{"formula": "the transition state of the gas-phase reaction HfCpCl3 + cyclo[CH2SiH2CH2SiH2] → Hf(CH2SiH2CH2SiH2(cyclo[CHCHCHCHCH]))Cl3", "case": "singlet path; second reactant: a molecular model of a carbosilane ring of two Si; surface modeled: a low-k organosilicate", "xc": "ωB97X-D3(BJ)", "remark": "another of the model's groups binds in the highest saddle, which may lie too low", "additional inter-reactant Hf–H bond distance [Å]": 2.15, "MBO(Hf–H) for the additional bond between reactants 1 and 2": 0.23}
{"formula": "cubic Sc2O3", "sg": "Ia-3", "case": "Al on Sc's site, charge -1, C1 but nearly S6 symmetry, atom: the defect's Al, with 6 O as neighbours", "xc": "PBEsol at r2SCAN's lattice", "highest local vibrational mode (LVM) frequency with only this atom allowed to move [cm-1]": 392}
{"formula": "cubic O3Y2", "case": "interstitial Mn atom (Mn_i)", "xc": "r2SCAN with HSE06 band edges", "remark": "a lower state may be missing; less sure for a partly filled d or f shell; the host's gap may be too narrow", "(2+/+) defect level above the top of the valence band [eV]": 3.94, "(2+/+) defect level below the bottom of the conduction band [eV]": 1.71, "(+/0) defect level above the top of the valence band [eV]": 4.67, "donor ionization energy (+/0) [eV]": 0.99, "acceptor ionization energy (0/−) [eV]": 4.93, "(0/−) defect level below the bottom of the conduction band [eV]": 0.73}
{"formula": "H/4H-SiC(0001) at a coverage of one H on every surface Si site", "case": "etch step (*C)3Si• + SF4(g) → (*C)3SiF + SF3(g) (the dangling bond taking F from SF4), A_cell = 0.98 nm²", "xc": "HSE06-D3(BJ)//r2SCAN+rVV10 with a CCSD(T) cluster correction", "remark": "this method missed its lab check on barriers; on the hexagonally stacked one of this polytype's two terraces; semilocal DFT tends to lower or remove radicals' barriers", "activation barrier relative to the adsorbed reactants [eV]": 0.79, "transition-state energy relative to the separated reactants [eV]": 0.61, "energy barrier for the back reaction from the adsorbed product complex [eV]": 3.50, "overall activation energy (maximum energy rise from any state to any later state, desorption included) [eV]": 0.79}
{"formula": "water-solvated [Ru(CH2N5)(CH3N5)(OH)2(H2O)2] complex", "case": "octahedral, doublet, ligand bound by 2 ring N, protonated at ring N; ligand, in any protonation state: 5-aminotetrazolate", "xc": "ωB97M-V/SMD//B3LYP-D4 with no outer waters", "ε_HOMO [eV]": -8.224, "LUMO eigenvalue (state may have diffuse character) [eV]": 0.084, "solvation free energy (continuum model) [kJ/mol]": -185.0, "μ [D]": 9.17}
{"formula": "sapphire (Al2O3)", "case": "interstitial Ni atom (Ni_i), M_tot = 1 μ_B at q = +3, M_tot = 2 μ_B at q = +2", "xc": "HSE06 hybrid DFT", "remark": "such values missed their lab check", "relaxation energy in charge state +3, from the equilibrium geometry of charge state +2 [eV]": 1.34, "Huang–Rhys factor on the q = +3 potential energy surface, starting from the q = +2 structure": 18, "effective vibrational quantum ħΩ at charge +3 along the generalized coordinate Q between charge states +3 and +2 [meV]": 67, "relaxation energy in charge state +2, from the equilibrium geometry of charge state +3 [eV]": 1.50, "Huang–Rhys factor on the q = +2 potential energy surface, starting from the q = +3 structure": 20, "effective vibrational quantum ħΩ at charge +2 along the generalized coordinate Q between charge states +3 and +2 [meV]": 68}
{"formula": "the reaction ScCp3* → ScCp2* + (Cp)* on Al/Sc-terminated Al3Sc(111) precovered with 2.5 CH3CH(CH2)CH3 per nm²", "case": "2.03 nm² cell", "xc": "optB88-vdW//rev-vdW-DF2", "remark": "the same calculation in rev-vdW-DF2 missed its lab check on clean surfaces' barriers; the barrier may be too high, as the path starts above the reactants' lowest state; any barrier to entering the layer is left out; only an estimate, as no saddle converged", "transition-state energy referenced to the vapour-phase reactant [eV]": -1.11}
{"formula": "IrH(PF3)4* → IrH(PF3)3* + PF3* on NH-precovered Ir(111) (5.6 NH/nm²)", "case": "slab cell with a surface area of 1.61 nm²", "xc": "harmonic transition-state theory on optB88-vdW//rev-vdW-DF2", "remark": "the same calculation in rev-vdW-DF2 missed its lab check on clean surfaces' barriers; the layer has a lower arrangement that the search missed; the barrier may be too high, as the path starts above the reactants' lowest state; the layer rearranges into a higher form than its reference, and a lower one may exist; the search may have missed a lower arrangement of the layer; a lower path, on which other bonds change too, may exist; only an estimate, as no saddle converged; may be too fast, as any rise to the separated fragments isn't counted", "log10 k_fwd (s⁻¹) at 200 °C": 3.9, "log10 k_fwd (s⁻¹) at 300 °C": 5.2, "log10 k_fwd (s⁻¹) at 400 °C": 6.1, "log₁₀ of the reaction probability per gas-surface collision at 300 °C, without blocking by the layer": -4.2}
{"formula": "cation–anion co-doped tetragonal Hf0.5Zr0.5O2 (P42/nmc) with Y on 3.12% of cation sites and H on 1.56% of anion sites", "case": "0 GPa, Zr16Hf15YO63H quasirandom supercell, single configuration", "xc": "DFT-LDA", "remark": "the same calculation in r2SCAN+rVV10 missed its lab check", "total energy difference with respect to the polar Pca2_1 polymorph [meV per formula unit]": 33.3}
{"formula": "amorphous mixed oxide of indium, gallium and zinc in the atomic proportions 1:3:2", "case": "H atom (neighbours Ga at 1.55 Å (which has 3 O); nearest O at 2.48 and 2.49 Å) at an O vacancy with one H 3.9 Å away (charge 0; as H on metal; the missing O was bonded to 2 Ga and 1 Zn; the metals nearest to the vacant site are Zn at 1.4 Å, Ga at 1.9 Å, Ga at 2.3 Å, Zn at 3.1 Å and Zn at 3.7 Å)", "xc": "LAK on r2SCAN geometries", "remark": "not checked against measurements; a learned potential made the glass; this form is never the stable one in HSE06", "Fermi contact term of the ¹H hyperfine interaction [MHz]": 1.2, "principal ¹H hyperfine coupling constant of least magnitude [MHz]": 0.3, "principal ¹H hyperfine coupling constant of intermediate magnitude [MHz]": 0.4, "¹H A-tensor principal value (largest by absolute value) [MHz]": 2.8}
{"formula": "intermediate in the aqueous cleavage of the B-O bond of B(OH)2-OSi(OH)3 (a cluster model of borosilicate glass) by OH⁻", "case": "1 further explicit water, etchant at 1 mol/L, associative path; at this point: adduct", "xc": "B3LYP-D4/C-PCM", "distance between the central B and the leaving O [Å]": 1.489}
{"formula": "dissociation of adsorbed Al(iPr-amd)(C2H5) into adsorbed Al(C2H5) and adsorbed iPr-amd on Al-terminated Ni2Al3(10-11)", "case": "iPr-amd: N,N'-diisopropylacetamidinate", "xc": "rev-vdW-DF2", "remark": "this method missed its lab check", "transition-state energy relative to the adsorbed reactant [eV]": 1.09}
{"formula": "rock salt ZnO with Li on 4.17% of the cation sites and Sc on 4.17% of the cation sites", "case": "stress-free, one quasi-random Zn44Li2Sc2O48 cell", "xc": "r2SCAN+rVV10", "O effective coordination number": 5.9, "mean O bond length [Å]": 2.127}
{"formula": "the reaction AlI3* → AlI2* + I* on Al/Ni-terminated NiAl(110) precovered with 2.4 acac per nm²", "case": "1.64 nm² cell, acac: acetylacetonate", "xc": "harmonic transition-state theory on RPBE//rev-vdW-DF2", "remark": "it may split as it lands; the saddle has no imaginary mode on a rigid slab; DFT didn't follow the whole path; may be too fast, as any rise to the separated fragments isn't counted; the reactant is unbound in this method, so this means little", "log10 k_fwd (s⁻¹) at 200 °C": 11.9, "log10 k_fwd (s⁻¹) at 300 °C": 11.9, "log10 k_fwd (s⁻¹) at 400 °C": 12.0}
{"formula": "AlN(0001), with three F for every four top Al atoms", "case": "surface Al atom (bonded to 3 N and F; 1.8 Å below the adsorbate-free surface's top heavy atom) beside intact adsorbed AlMe2Cl, coverage 1.00 per nm²", "xc": "r2SCAN+rVV10", "remark": "the slab has an unscreened polarization field; at best metastable, as a reacted form is lower; a bond of the surface opens", "distance from Al to its nearest bonded N neighbour [Å]": 1.86, "d_max(Al–N) [Å]": 1.92, "d(Al–F) [Å]": 1.91}
{"formula": "wurtzite GaN", "sg": "P63mc", "case": "vacancy–Be complex (v_Ga–Be_Ga), M_tot = 2 μ_B at q = -2, M_tot = 1 μ_B at q = -3", "xc": "HSE06 + one-dimensional multiphonon theory", "remark": "the pair isn't bound at some charges; from an extrapolated curve; such values missed their lab check badly, and real capture can be far faster", "direct multiphonon electron capture cross-section at room temperature, charge state -2 [cm²]": 9.1e-21, "direct multiphonon electron capture cross-section at 150 K, charge state -2 [cm²]": 8.9e-22, "direct multiphonon electron capture cross-section at 450 K, charge state -2 [cm²]": 3e-20, "electron capture coefficient C_n at room temperature by direct multiphonon capture, initial charge state -2 [cm³/s]": 2.4e-13, "apparent activation energy for thermally activated electron capture, from σ_n(T) near 300 K, capture at charge -2 [eV]": 0.08}
{"formula": "InP", "sg": "F-43m", "case": "Bi on P's site at the In core of the 90° Shockley partial, Burgers vector 1/6⟨112⟩, line along ⟨110⟩, glide plane (111), core structure: glide set, with the double-period reconstruction, one defect per 16.7 Å of line", "xc": "HSE06 on r2SCAN geometries", "remark": "not checked against measurements; includes the potential of a charged line, which depends on the cell", "(+2/0) transition level above the bulk valence band maximum for the defect at the dislocation core [eV]": 0.99}
{"formula": "amorphous GeO2", "case": "reaction Ge-O + HCl → Ge-Cl + H-O of one molecule with one Ge-O bond, at one 1.75 Å bond picked as typical, with the attacked Ge bonded to 4 O, and the leaving O to 2 Ge at an angle of 126° to the bond", "xc": "r2SCAN on r2SCAN+rVV10 geometries", "remark": "barely checked against measurements; a learned potential made the glass; probably about 0.2 eV too low, to judge by coupled cluster on molecules; the highest of 2 saddles", "energy of the activated complex relative to the free gas and the bare glass [eV]": 0.88, "barrier to reaction from the molecule's energetically most favourable state beside the bond [eV]": 1.00}
{"formula": "the reaction cyclo[CH2CH2CH2CHCHCH]* → chd* + H* on Si/Ti-terminated Ti5Si3(0001)", "case": "chd: 1,3-cyclohexadiene", "xc": "rev-vdW-DF2", "remark": "the program warned about an electronic state", "transition-state C–H bond length for the bond being broken [Å]": 1.67, "transition-state imaginary-mode wavenumber with immobile slab atoms, sign dropped [cm-1]": 826, "q_ads(TS), net Bader charge [e]": -1.12, "ZPE correction to the forward barrier [eV]": -0.16}
{"formula": "the reaction CoCp2(g) + CH3OH(g) → Co(s) + 2 CpH(g) + HCHO(g)", "xc": "RPBE//rev-vdW-DF2", "remark": "this method missed its lab check, putting depositions too far uphill", "electronic energy of reaction [eV]": 0.52, "reaction free energy ΔG(T = 200 °C, p_i = 1 bar for each gas) [eV]": -0.32, "reaction free energy ΔG(T = 300 °C, p_i = 1 bar for each gas) [eV]": -0.47, "reaction free energy ΔG(T = 400 °C, p_i = 1 bar for each gas) [eV]": -0.61}
{"formula": "hexagonal La2O3", "sg": "P-3m1", "case": "N–Al complex (N_O–Al_La), charge 0, spin 1/2, on the O site with 6 La at a mean 2.73 Å, about Cs symmetry, nucleus: N with 5 La at 2.43 to 2.75 Å, part of the defect and with the most spin", "xc": "PBEsol on HSE06 geometries", "remark": "this charge is never the stable one", "isotropic ¹⁴N hfcc [MHz]": 15.4, "¹⁴N anisotropic hyperfine constant b (A∥ = a + 2b) [MHz]": 34.0, "¹⁴N NQCC [MHz]": 5.38, "spin-up minus spin-down electron count in the atom's Voronoi cell [electrons]": 0.827}
{"formula": "bare monoclinic HfO2(-111)", "case": "N atom (in C2H6N; bonded to 2 C, and to Hf of the surface) of the adsorbed product of the step Sn(NMe2)4 → Sn(NMe2)3* + NMe2*, coverage 0.76 per nm²", "xc": "r2SCAN ΔSCF on r2SCAN+rVV10 geometries", "remark": "not checked against measurements; the product may have lower forms", "N 1s binding energy shift with respect to N bound to 2 C and one Sn in gas-phase TDMASn [eV]": -1.25, "N 1s XPS binding energy shift due to initial-state effects, relative to N attached to 2 C and Sn in tetrakis(dimethylamino)tin (TDMASn) vapor [eV]": -0.24, "core-hole screening contribution to the nitrogen 1s shift relative to N bonded to 2 C and Sn in gaseous Sn(NMe2)4 [eV]": -1.01}
{"formula": "P6_3mc InN with a substitutional Se_N concentration of 4.5×10²⁰ cm⁻³ (1.39% of N sites)", "case": "without spin-orbit coupling, periodic arrangement of neutral dopant atoms, undoped bulk r2SCAN cell dimensions", "xc": "TASK on r2SCAN geometries", "remark": "not checked against measurements", "number of free electrons per dopant atom": 1}
{"formula": "aqueous oxidation of the Ge-H bond of GeH3-H by peracetic acid with HF", "case": "3 more explicit waters, c(etchant) = 1 mol/L, etchant preassembled, oxidation in one step", "xc": "ωB97M-V/C-PCM//B3LYP-D4", "remark": "this method missed its lab check; the change with temperature is unreliable; B3LYP-D4 and ωB97M-V disagree, so the saddle may be misplaced; probably too high, as this functional overestimates saddles with a long O-O bond; ωB97M-V's barriers for Ge and SiGe are far above those from measured etch rates", "log10 of the Eyring rate constant per bond (s⁻¹) at 80 °C and 1 M preassociated etchant": -10.0}
{"formula": "an extra Ge atom in amorphous silicon oxycarbide with 9% C and no H", "case": "Fermi level at mid-gap", "xc": "r2SCAN+rVV10 on r2SCAN geometries", "remark": "not checked against measurements; the glass is a bond-switching model; no lower charge was tried", "most stable charge state [e]": 0.00}
{"formula": "amorphous In3GaZn2O8 with an amorphous Al2O3 overlayer", "case": "O atom (bonded to 1 H at 0.99 Å, 1 Al at 1.99 Å, 1 Zn at 2.07 Å and 1 In at 2.39 Å; bonded to the added H; 0.7 Å into the amorphous In3GaZn2O8 from the interface) at an In vacancy with added 2 H (charge +1; 1.5 Å into the amorphous In3GaZn2O8 from the interface) in a stack", "xc": "HSE06 ΔSCF", "remark": "atoms' shifts narrowly missed their lab check; one small model of the interface; includes a wider rearrangement of the stack", "core-level shift (CLS) of O 1s from its mean binding energy inside the pristine (defect-free) amorphous In3GaZn2O8 [eV]": 1.42}
{"formula": "F on O's site in amorphous In2O3", "case": "at an O site originally bonded to In at 2.12 Å, In at 2.12 Å, In at 2.18 Å, In at 2.25 Å", "xc": "r2SCAN meta-GGA", "remark": "a learned potential made the glass; not checked against measurements; one site in one model; one of its charges may have a lower form; the ion has left its site, so it's more like an interstitial near a neutral vacancy; in a larger cell the conduction band may take its electrons", "(+/−) defect level below the bottom of the conduction band [eV]": -1.81}
{"formula": "the reaction SiH2Cl2* → SiH2Cl* + Cl* on Si-terminated TaSi2(10-12) precovered with 3.9 N(CH3)2 per nm²", "case": "1.53 nm² cell", "xc": "rev-vdW-DF2", "remark": "not checked against measurements; an adsorbed state may be short-lived; it may split as it lands; the layer rearranges into a higher form than its reference, and a lower one may exist", "reaction energy with each species adsorbed separately [eV]": -0.41}
{"formula": "HfN", "sg": "Fm-3m", "case": "isolated 1.17 nm thick (111) slab, conduction along [10-1] at 300 K, 9 layers of atoms, each face ending in hafnium", "xc": "PBEsol on rescaled r2SCAN geometries", "remark": "not checked against measurements; functionals differ widely on its moments; another spin state competes", "ballistic conductance per unit width for a Fermi level shift of -0.2 eV [G₀/nm]": 11.5, "ballistic conductance per unit width for a Fermi level shift of -0.1 eV [G₀/nm]": 12.9, "ballistic conductance per unit width for a Fermi level shift of +0.1 eV [G₀/nm]": 12.6, "ballistic conductance per unit width for a Fermi level shift of +0.2 eV [G₀/nm]": 11.3}
{"formula": "amorphous Ga-Zn-O with Ga:Zn = 1:1", "case": "O atom (bonded to 1 Ga and 2 Zn at 1.80 to 1.94 Å), defect-free quenched configuration #6", "xc": "r2SCAN meta-GGA", "remark": "such values missed their lab check; a learned potential made the glass; the sign means little, as η is near 1", "¹⁷O C_Q [MHz]": 3.93, "η (EFG)": 0.93}
{"formula": "5-atom Re cluster on bare W-terminated WC(0001)", "case": "no reaction with the surface", "xc": "r2SCAN+rVV10", "remark": "this method missed its lab check", "ΔE(upright or heaped − flat-lying) [eV]": 1.13}
{"formula": "free-standing rock-salt (Fm-3m) MgO(100) slab with 7 cation layers", "case": "1 Ba (on Mg) per 79 Å² 3×3 cell, clean faces, dopants in the first cation layer", "xc": "r2SCAN+rVV10", "remark": "not checked against measurements", "average bond-vector distortion on doping, cation layer 1 counted from the dopant side [Å]": 0.20, "average bond-vector distortion on doping, cation layer 2 counted from the dopant side [Å]": 0.05, "average bond-vector distortion on doping, cation layer 3 counted from the dopant side [Å]": 0.01, "average bond-vector distortion on doping, cation layer 4 counted from the dopant side [Å]": 0.00, "average bond-vector distortion on doping, cation layer 5 counted from the dopant side [Å]": 0.00, "average bond-vector distortion on doping, cation layer 6 counted from the dopant side [Å]": 0.00}